{"formula": "ordered ZnTe0.5S0.5", "sg": "I-42d, tetragonal", "xc": "DFT (r2SCAN)", "magnetic moment [μB/atom]": 0.00}
{"formula": "Sn3AuSr", "sg": "I4mm, tetragonal", "xc": "DFT (r2SCAN)", "magnetic moment [μB/atom]": 0.00}
{"formula": "InMg2AgS4", "sg": "Pmn21, orthorhombic", "xc": "r2SCAN+rVV10", "magnetic moment [μB/atom]": 0.00}
{"formula": "Mg2GdCa", "sg": "P4/mmm, tetragonal", "xc": "r2SCAN+rVV10", "magnetic moment [μB/atom]": 0.00}